Calculated properties

Within r2SCAN+rVV10, Cl-covered NiAl(110) at a coverage of 13.0 Cl atoms/nm², starting from the clean surface (in-plane supercell area: 0.92 nm2) (remark: a rebuilt layer, which a real surface needn't reach; from a provisional projection) is found to have an avg. ICOHP (Ni–Al back bonds, intact), before modification, surface Ni binding 1 added Cl of -1.55 eV and a back-bond strength as mean ICOHP after modification, intact Ni–Al bonds of surface Ni bonded to 1 added Cl of -1.56 eV.
Al(110) + 2.2 F/nm² (adsorbed on the bare surface) (in-plane supercell area: 0.90 nm2) was studied in r2SCAN+rVV10 (remark: from a provisional projection), where its initial mean ICOHP of intact Al–Al backbonds, surface Al later bonded to 1 added F equals -2.21 eV and its mean ICOHP per intact Al–Al back bond in the modified surface, surface Al carrying 1 added F equals -1.93 eV.
O-covered RuAl(110) at a coverage of 1.0 O atoms/nm², starting from the clean surface (in-plane supercell area: 1.00 nm2) was studied in r2SCAN+rVV10 (remark: from a provisional projection; r2SCAN+rVV10's magnetism here may be an artefact), where its avg. ICOHP (Ru–Al back bonds, intact), before modification, surface Ru binding 1 added O equals -1.94 eV and its back-bond strength as mean ICOHP after modification, intact Ru–Al bonds of surface Ru bonded to 1 added O equals -1.68 eV.
Within r2SCAN+rVV10, the originally bare (0001) face of alpha-Al2O3 after uptake of 15.3 HCl molecules per square nanometer (in-plane supercell area: 1.37 nm2) (remark: a rebuilt layer, which a real surface needn't reach; from a provisional projection) is found to have an avg. ICOHP (O–Al back bonds, intact), before modification, surface O binding 1 added H of -5.10 eV and a back-bond strength as mean ICOHP after modification, intact O–Al bonds of surface O bonded to 1 added H of -4.67 eV.